First-principles data

| formula | space group | case | method | density of states within about 0.4 eV of the Fermi level [states/eV per atom] |
|---|---|---|---|---|
| CoPdGe4 | R-3m | Ir substituting for Co, 1 in 4 | HSE06 | 0.254 |
| Hf₃Te₂ | I4/mmm | substitutional boron on the tellurium site (B(Te)), 25% B doping | rev-vdW-DF2 | 0.597 |